First-principles data

* AlGaSe₃ (Cmc2₁): r2SCAN+D3(BJ) cell volume per atom 23 Å^3/atom
* (100)-oriented AlZn₂BaGe surface (I4mm), slab thickness = 8.9 Å: r²SCAN surface energy γ 0.8 J/m²
* Sn₇CdO₈ (P4mm), tin-site lithium (Li_Sn) (site 1 of 7), on 1 of 14 sublattice sites: PET-OMat-S (machine-learned potential) (remark: doubtful: it includes the strain energy of another functional's geometry) substitution energy -0.8 eV
* (110)-oriented Pt₃Cs₂Te₄ surface (Fmmm), slab thickness = 9.0 Å: HSE (remark: doubtful: it includes the strain energy of another functional's geometry) surface energy γ 0.7 J/m²